Computed values

r²SCAN+rVV10 run on Ge₃As₂S₃ (space group Pmn2₁) finished: heat of formation = -0.21 eV per atom
r²SCAN run on sodium nitrate (NaNO₃) (space group R3m) finished: heat of formation = -0.97 eV per atom; vs experiment: NaNO3 (soda niter, R-3c): formation enthalpy -466.7 kJ/mol (298.15 K)
r²SCAN+rVV10 run on CsCl-type CaTl (space group Pm3̄m) finished: heat of formation = -0.54 eV per atom; vs experiment: formation enthalpy -0.8457 eV/atom
r²SCAN run on La₃O₃(BO₃) (space group Pmn2₁) finished: heat of formation = -3.38 eV per atom
r²SCAN run on HfTiIr₆ (space group P4/mmm) finished: heat of formation = -0.81 eV per atom
r²SCAN run on Ti₂NbO₂N₃ (space group Cmc2₁) finished: heat of formation = -2.10 eV per atom
r²SCAN+rVV10 run on NbTeCl (space group R3m) finished: heat of formation = -1.02 eV per atom
r²SCAN run on IrPdBe2 (space group Fm-3m) finished: heat of formation = -0.61 eV per atom
r²SCAN run on AcTeSe (space group P4/nmm) finished: heat of formation = -1.88 eV per atom
r²SCAN run on orthorhombic Nd₂TiO₅ finished: heat of formation = -3.63 eV per atom
r²SCAN run on CsNi2S2 (space group I4/mmm) finished: heat of formation = -0.73 eV per atom
r²SCAN run on lithium magnesium phosphate (LiMgPO₄) (space group I4̄) finished: heat of formation = -2.66 eV per atom